Simulation summary

1. CH3 on the Al/Ni-terminated (110) facet of NiAl after preadsorption of 2.4 Cp rings per nm², 1.64 nm² of surface per periodic cell: rev-vdW-DF2 (remark: the search may have missed a lower arrangement of the layer) net Bader charge of the adsorbate -0.66 e, ΔΦ_ads -0.04 eV, upper end of the adsorbate's harmonic vibrational spectrum 2970 cm^-1
2. a-In–Ga–Zn–O with cation ratio In:Ga:Zn = 4:1:1, O atom (neighbours Ga at 1.85 Å (which has 4 O), In at 2.16 Å (6 O), In at 2.16 Å (5 O); 2.09 Å from the defect) at an O vacancy (charge +2; the missing O was bonded to 2 In and 1 Ga; nearest metals In at 2.1 Å, In at 2.2 Å, Ga at 2.2 Å, In at 3.2 Å and In at 3.9 Å): LAK with a full core hole on r²SCAN geometries (remark: such values missed their lab check; a learned potential made the glass) O K-edge XANES onset shift (same atom, with defect minus without) -0.24 eV, defect-induced shift of the same atom's O K-edge absorption centroid -0.20 eV
3. vacuum-separated HfO2 (001) slab containing 6 cation planes and constructed from the tetragonal structure (space group P42/nmc), indexed with a = 3.6 Å, b = 3.6 Å, c = 5.2 Å, coverage of 2 HCl per 25 Å² on each surface: r²SCAN+rVV10 (remark: not checked against measurements) mean nearest-neighbor cation–anion distance in cation layer 1 from the surface (two-face average) 2.167 angstrom, mean nearest-neighbor cation–anion distance in cation layer 2 from the surface (two-face average) 2.141 angstrom, mean nearest-neighbor cation–anion distance in cation layer 3 from the surface (two-face average) 2.142 angstrom
4. amorphous InGaZnO4, O atom (bonded to 1 In, 1 Ga and 2 Zn; 3.20 Å from the defect) at an O vacancy (charge 0; the missing O was bonded to 2 In, 1 Ga and 1 Zn; nearest metals Ga at 1.4 Å, In at 2.0 Å, Zn at 2.5 Å, In at 2.7 Å and Zn at 3.2 Å): HSE06 on r²SCAN geometries (remark: such values missed their lab check; a learned potential made the glass) ¹⁷O quadrupolar coupling constant C_Q -3.53 MHz
5. La+Mo co-substituted HfO2 with the tetragonal P42/nmc structure (cation-site fractions: 12.5% La, 6.25% Mo), unstressed, disorder represented by a single Hf26La4Mo2O64 quasirandom cell: r²SCAN+rVV10 (remark: the tetragonal cell is distorted, and is tetragonal only on average) effective coordination of O atoms 3.0, average bond length l_av of O 2.110 angstrom
6. the gas-phase dissociative ionization e⁻ + SeHF → SeH⁺ + F + 2 e⁻: ωB97M-V//ωB97X-D3(BJ) (remark: not checked against measurements) thermochemical threshold E_th(0 K) 13.04 eV
7. aqueous MoO2(OH)-OMoO2OH + HF reaction (Mo–O cleavage, MoO3 cluster model), 3 additional explicit water molecules, 1 M etchant, pathway in which the metal first binds the incoming group: DLPNO-CCSD(T)/CBS//B3LYP-D4 plus ωB97M-V/SMD solvation (remark: this method missed its lab check; includes the metal's uptake of water; the metal may hold too few waters; forms with a further bridge, which can be much lower, were left out) ΔG of the reactant complex vs. separated reactants (25 °C) 32.6 kJ mol⁻¹, Gibbs free energy difference ΔG at 25 °C of transition state 1 (Mo-F formation accompanied by H transfer) with respect to the sum of the isolated reactants 32.3 kJ mol⁻¹, intermediate free energy referenced to the free reactants (bond not yet broken, entering group other than water bonded to the metal, 25 °C) -27.3 kJ mol⁻¹, free energy of the second transition state (Mo–O bond breaking) relative to the isolated reactants at 25 °C 60.3 kJ mol⁻¹, Gibbs free energy of the product complex relative to the separated reactants at 25 °C 45.3 kJ mol⁻¹
8. Si-H bond cleavage in SiH(GeH3)2-H (SiGe cluster model) by aqueous HF, 3 extra explicit H2O, [etchant] = 1 M, associative pathway: ωB97M-V/C-PCM//B3LYP-D4 (remark: this method missed its lab check; the change with temperature is unreliable) common logarithm of the transition-state theory (TST) rate per bond per second in 1 molar etchant at 80 °C -3.1